Formula	Symmetry	System	Functional	Remark	Result
Ge-Ge bond scission by HF(aq) in Ge(GeH3)(SiH3)(OH)-GeH3 (a molecular model of SiGe)	-	3 further explicit waters, etchant at 1 mol/L, direct path with no adduct	ωB97M-V/SMD//B3LYP-D4	this method missed its lab check; ωB97M-V's barriers for Ge and SiGe are far above those from measured etch rates	gas-phase electronic part of the Gibbs energy barrier at 25 °C 113.8 kJ/mol; continuum solvation part of the Gibbs energy barrier at 25 °C -24.0 kJ/mol; zero-point part of the Gibbs energy barrier at 25 °C -8.0 kJ/mol; thermal enthalpy part of the Gibbs energy barrier at 25 °C 1.4 kJ/mol; entropic (-TΔS) part of the Gibbs energy barrier at 25 °C 48.4 kJ/mol
rearranged form of amorphous SiO2 with F	-	one impact of a neutral 50 eV Ar atom, incident along the normal, aimed at a point 0.1 Å from the middle of the widest gap between the top atoms, on a line that passes 1.84 Å from F 0.5 Å below the top and 1.56 Å from O 1.2 Å below the top, slab at 0 K	r²SCAN molecular dynamics	one trajectory, not a mean; a learned potential made the glass	greatest recoil energy of any of the slab's F atoms 1.36 eV
a-In–Ga–Zn–O with cation ratio In:Ga:Zn = 2:3:1	-	In atom (neighbours O at 2.11, 2.14, 2.31, 2.41 and 2.57 Å; nearest metal Zn at 3.01 Å; 1.86 Å from the defect) with the most spin in its sphere at an O vacancy (charge +1; the missing O was bonded to 2 In, 1 Ga and 1 Zn; nearest metals In at 1.9 Å, Zn at 2.2 Å, In at 2.4 Å, Ga at 2.6 Å and Ga at 3.7 Å)	HSE06 on r²SCAN geometries	not checked against measurements; a learned potential made the glass; it may ionize in a larger cell; this method's Ga and In couplings were 30 to 70% too small in two measured radicals; the isotropic part lacks core polarization; this form is never the stable one in HSE06	isotropic ¹¹⁵In hyperfine coupling 6372 MHz; principal ¹¹⁵In hyperfine value (smallest in size) 6293 MHz; principal ¹¹⁵In hyperfine value (middle in size) 6295 MHz; principal ¹¹⁵In hyperfine value (largest in size) 6527 MHz
an extra Ru atom in amorphous TiO2	-	charge 0, mean over cells	HSE06 on r²SCAN geometries	not checked against measurements; a learned potential made the glass; a saddle is unconfirmed	barrier to migrate 10 Å from its lowest site 2.25 eV
amorphous In-Zn oxide (In:Zn = 1:3)	-	O atom (neighbours Zn at 1.96 Å (which has 4 O), Zn at 1.99 Å (5 O), Zn at 2.00 Å (4 O), In at 2.34 Å (6 O); 3.44 Å from the defect) at an O vacancy (charge +1; the missing O was bonded to 2 In and 2 Zn; nearest metals Zn at 1.8 Å, Zn at 2.3 Å, In at 2.4 Å, In at 2.6 Å and Zn at 2.8 Å)	HSE06 on r²SCAN geometries	a learned potential made the glass; it may ionize in a larger cell; this form is never the stable one in HSE06	net s spin on the atom (in its PAW sphere) 0.006 electrons; net p spin on the atom (in its PAW sphere) 0.040 electrons
Ru(0001) slab with an ordered (2×2) overlayer of O adatoms in threefold hcp positions (¼ monolayer)	-	O atom (bonded to C, and to Ru of the surface; one of 3 alike) of intact adsorbed tricarbonyl(1,3-cyclohexadiene)ruthenium, coverage 0.99 per nm²	r²SCAN+rVV10	-	bond length O-C 1.24 Å; bond length O-Ru (to the surface) 2.15 Å; height above the adsorbate-free surface's top heavy atom 0.9 Å
removal of one oxygen atom from an isolated WOBr2 molecule to leave WBr2	-	-	PBE0-D3(BJ)//ωB97X-D3(BJ)	not checked against measurements; a ground state's spin is unsure	bond dissociation energy at 0 K 7.48 eV
gas-phase dissociative ionization e⁻ + Ni(CO)2(PMe3) → Ni(CO)(PMe3) + CO⁺ + 2 e⁻	-	-	ωB97M-V//ωB97X-D3(BJ)	not checked against measurements	thermochemical threshold energy at 0 K 15.57 eV
gaseous GeCl2(NEtMe)	-	name: dichloro(ethylmethylamido)germanium	r²SCAN-D4//ωB97X-D3(BJ)	not checked against measurements	vertical ionization energy 8.01 eV; vertical electron affinity 1.94 eV; adiabatic electron affinity 2.83 eV; anion vertical detachment energy 3.48 eV
pristine monoclinic ZrO2(001)	-	etch step *Zr + *OH + HF(g) → *Zr-F + H2O(g) (HF turning OH into H2O; once the site has reacted with 1 HF), 1.07 nm² cell	rev-vdW-DF2//r²SCAN+rVV10	not checked against measurements; a barrierless path may exist; a better way to the gas may need less; a lower path may exist; the surface is metastable, as it has a lower form	overall barrier (largest rise from any state to a later one, desorption included) 1.62 eV
H2O adsorbed on clean tetragonal W2N(001) (β-Mo2N type)	-	coverage 0.68 per nm², intact	r²SCAN+rVV10	the surface is metastable, as it has a lower form	deformation energy of the surface 0.06 eV; deformation energy of the adsorbate 0.01 eV; interaction energy of the deformed adsorbate and surface -1.12 eV; nonlocal dispersion term of the adsorption energy -0.16 eV; zero-point energy change on adsorption 0.09 eV; highest harmonic wavenumber of the adsorbate 3737 cm-1
Cl substituting for one Ni atom at a depth of 4.2 Å in Al/Ni-terminated NiAl(110)	-	-	rev-vdW-DF2	-	height of Cl above the clean surface's top atoms -4.13 Å; displacement of Cl from the lattice site 0.03 Å; distance from Cl to the nearest Al 2.56 Å; distance from Cl to the nearest Ni 2.96 Å; Bader charge of Cl -1.16 e; largest displacement of a host atom 0.20 Å
solution-phase equilibrium [TaF4(OH)2]⁻ ⇄ [TaOF4(OH)]²⁻ + H⁺ (solvent: water)	-	-	r²SCAN-D4/SMD//B3LYP-D4 with 12 explicit outer waters	the same calculation in ωB97M-V/SMD missed its lab check; the method's mean absolute error on like measurements is 2.6 log units	pKa at 25 °C 3.9
clean Cu2O(111) surface	-	ordered monolayer of the thiol C11H24S (R-SH → RS* + H*, R = undecyl, H* on a surface anion), 3.23 molecules per nm², 1 per cell	rev-vdW-DF2	this kind of calculation missed its lab check; a non-stoichiometric surface may be more stable; includes a rearrangement of the surface	monolayer thickness (from the uncoated surface's top atom to the molecules', not counting H) 10.4 Å
hydroxylated α-Al2O3(0001), with 15.3 bridging OH per nm²	-	Zr atom (bonded to 4 F, and to 3 O of the surface) of intact adsorbed ZrF4, coverage 0.73 per nm²	r²SCAN+rVV10	-	shortest bond length Zr-F 1.92 Å; longest bond length Zr-F 2.00 Å; shortest bond length Zr-O (to the surface) 2.38 Å; longest bond length Zr-O (to the surface) 2.42 Å; height above the adsorbate-free surface's top heavy atom 1.9 Å
a-Ga-Zn-O (cation ratio Ga:Zn = 1:1)	-	Zn atom (bonded to 4 O; 3.22 Å from the defect) at an O vacancy (charge 0; the missing O was bonded to 3 Ga; nearest metals Ga at 1.5 Å, Ga at 1.7 Å, Ga at 2.7 Å, Zn at 3.1 Å and Zn at 3.2 Å)	LAK on r²SCAN geometries	such values missed their lab check; a learned potential made the glass	quadrupole coupling C_Q of ⁶⁷Zn -26.0 MHz
nitrogen-on-oxygen substitutional defect in InGaZnO4 (amorphous, low density, 4.75 g/cm³)	-	mean over sites	HISS	a learned potential made the glass; not checked against measurements, and a related check on crystals missed; a single hole may be bound too weakly	effective correlation energy U 0.85 eV
zinc-blende gallium phosphide	#216	vanadium on the Ga site, neutral, 2 unpaired electrons	PBEsol (partly with r²SCAN force constants) + T-matrix and Boltzmann transport	the same calculation in r2SCAN missed its lab check; leaves out scattering by the defect's spin or reorientation; from a small supercell, whose images affect the defect strongly	threshold defect concentration (lowering the lattice thermal conductivity at 300 K by 10%) 1.2e+19 cm⁻³; threshold defect concentration (lowering the lattice thermal conductivity at 300 K by 50%) 1.7e+20 cm⁻³
gaseous CFBr	-	name: bromofluoromethylene	PBE0-D3(BJ)//ωB97X-D3(BJ)	not checked against measurements	vertical electron affinity 0.96 eV; adiabatic electron affinity 1.41 eV; anion vertical detachment energy 2.01 eV
gas-phase dissociative electron attachment e⁻ + TaCl5(py) → TaCl4(py)⁻ + Cl	-	py: pyridine	B2GP-PLYP-D3(BJ)//ωB97X-D3(BJ)	not checked against measurements	thermochemical threshold energy at 0 K 2.22 eV
otherwise hydrogen-terminated GaN(0001) surface with one substitutional magnesium atom on the nearest same-sublattice top-layer site not bonded to the reaction site	-	reaction NH2* + H* → NH3(g) (recombinative desorption) at two neighbouring top atoms (Ga-NH2 and Ga-H), H on three top atoms in four, 1.05 nm² cell	transition-state theory on rev-vdW-DF2//r²SCAN+rVV10	r2SCAN+rVV10 missed its lab check on barriers; the products lie above the transition state; the surface rearranged as it relaxed	log10 of the rate constant of crossing the barrier in s⁻¹ (700 °C) 11.7; log10 of the rate constant of crossing the barrier in s⁻¹ (900 °C) 12.1; log10 of the rate constant of crossing the barrier in s⁻¹ (1100 °C) 12.3
amorphous Ga-Zn oxide (Ga:Zn = 5:1)	-	O atom (neighbours Ga at 1.85 Å (which has 5 O), Ga at 1.87 Å (2 O), Ga at 1.96 Å (6 O); 2.94 Å from the defect) at an O vacancy holding one H (charge 0; as H on metal; the missing O was bonded to 3 Ga; nearest metals Ga at 1.6 Å, Ga at 1.8 Å, Ga at 2.3 Å, Ga at 3.4 Å and Ga at 3.5 Å)	r²SCAN	a learned potential made the glass; this form is never the stable one in HSE06	net s spin on the atom (in its PAW sphere) 0.006 electrons; net p spin on the atom (in its PAW sphere) 0.044 electrons
amorphous MgSiO3	-	reaction Si-O + HF → Si-F + H-O of one molecule with one Si-O bond, at one 1.7 Å bond picked as typical, with the attacked Si bonded to 4 O, and the leaving O to 2 Si and 1 Mg at angles of 110° and 111° to the bond	PBE0-D3(BJ) on r²SCAN+rVV10 geometries	a learned potential made the glass	calculated gap of the cell at Γ (before the molecule comes) 6.18 eV; calculated gap of the cell at Γ (with the molecule beside it, before it reacts) 6.22 eV; calculated gap of the cell at Γ (at the transition state) 6.22 eV
NiCl2 bulk phase	R-3m	etch reaction NiCl2(s) + HCOOH(g) → NiCl(HCOO)(g) + HCl(g)	RPBE//r²SCAN+rVV10	only r2SCAN+rVV10 has a lab check's verdict	overall reaction energy per atom removed 1.37 eV
Rh–F bond scission in RhF* to give Rh* and F* on Si-modified Rh(111) (15.9 Si adatoms per nm²)	-	1.01 nm² cell	r²SCAN+rVV10//rev-vdW-DF2	this method puts whole depositions too far uphill; the slab's lower magnetic state isn't used	reaction energy (each species adsorbed separately) -0.81 eV
vanadium occupying one W lattice site in 2H-WSe2 (free-standing monolayer, εxx = εyy = +2%)	-	-	HSE	-	most stable charge with Fermi level in mid gap -1 e; highest stable charge 0.00 e; lowest stable charge -1 e
electron-impact fragmentation of TiI3 gas into the cation TiI2⁺ and the atomic anion I⁻	-	-	CCSD(T)//ωB97X-D3(BJ)	not checked against measurements; some of this molecule's thresholds have a large triples correction	thermochemical threshold energy at 0 K 7.78 eV
a-In–Ga–Zn–O with cation ratio In:Ga:Zn = 2:2:1	-	O atom (bonded to 2 Ga and 2 Zn; to 2 Ga and 1 Zn without the defect; 2.36 Å from the defect) at interstitial H (charge +1; as a hydroxyl; nearest metals Zn at 2.4 Å, In at 2.4 Å, Zn at 2.6 Å, Ga at 2.7 Å and Zn at 2.9 Å)	r²SCAN	such values missed their lab check; a learned potential made the glass	quadrupole coupling C_Q of ¹⁷O 1.49 MHz; field-gradient asymmetry η 0.83
Si(100)-(2×1):H with H–Si–Si–H dimers	-	In atom (in Cl3In; bonded to 3 Cl, and to Si of the surface) of reacted InCl3 (inserted into a surface Si-Si bond), coverage 0.85 per nm²	HSE06 ΔSCF on r²SCAN+rVV10 geometries	its lab check passed, but had no case like this; its calibration, in a metal, may not carry over; other products may be lower	core-level In 3d5/2 binding energy (from the vacuum level of the adsorbate-free surface, calibrated to one measured line) 449.65 eV
initially clean W(110) with 1.2 F atoms added per nm²	-	recoil ejection of F from the surface, kick along the outward normal to the F atom, which has 2 F-W bonds to the surface and is outermost, 0.85 nm² cell at 0 K, one trajectory after a recoil of 5.294 eV	r²SCAN molecular dynamics	the fragment may still share charge with the slab where its flight was stopped	rise of the F (at 7.59 fs) 0.54 Å; rise of the F (at 16.44 fs) 1.07 Å; rise of the F (at 25.37 fs) 1.51 Å; rise of the F (at 38.54 fs) 2.04 Å; rise of the F (at 54.14 fs) 2.57 Å
bond scission in CH3CHCH2* yielding CH3CHCH* + H* on hexagonal MoSi2(10-11) terminated by Si atoms	-	-	harmonic transition-state theory on optB88-vdW//rev-vdW-DF2	the same calculation in rev-vdW-DF2 missed its lab check on barriers	log10 of the forward rate constant in s⁻¹ (200 °C) 5.7; log10 of the forward rate constant in s⁻¹ (300 °C) 6.9; log10 of the forward rate constant in s⁻¹ (400 °C) 7.8; log10 of the backward rate constant in s⁻¹ (300 °C, per site at unit coverages) 6.7; log10 of the reaction probability per collision from the gas (300 °C) -0.1
the aqueous cleavage of the Si-C bond of Si(OH)3-CH2SiH3 (a cluster model of SiC or SiCO) by HF2⁻	-	3 further explicit waters, etchant at 1 mol/L, associative path	r²SCAN-D4/SMD//B3LYP-D4	this method missed its lab check	Gibbs energy barrier at 25 °C (largest rise from the reactants or any minimum reached first) 128.6 kJ/mol; log10 of the Eyring rate per bond in s⁻¹ (25 °C, 1 mol/L of etchant) -9.7